Simulation summary

Formula & Theory & Shortest distance to an Pt atom at the transition state of the lowest-barrier hop [Å] & Adatom height at the transition state of the easiest hop, relative to the clean surface's outermost atom [Å] & Bader charge at the transition state of the lowest-barrier hop [e] & Magnitude of the adatom's Hirshfeld magnetic moment (spin only) at the easiest hop's transition state [μB] \\
\hline
isolated Co adatom on Pt(111) under 1.5% biaxial compressive strain & r2SCAN+rVV10 & 2.37 & 1.85 & 0.65 & 2.44 \\